Computed values

When the (111) surface of Sc4MgZn5 (P4/mmm) is calculated with DFT (r2SCAN), the work function is 3.84 eV. We ran DFT (r2SCAN) on the (013) facet of NbRhSi (Pnma) and found that its work function is 4.34 eV. We ran DFT (r2SCAN) on the (110) facet of Ca2AgGa7 (P-4m2) and found that its work function is 3.92 eV. We ran r2SCAN+rVV10 on the (100) facet of Na2HgPb (Cmcm) and found that its work function is 2.55 eV.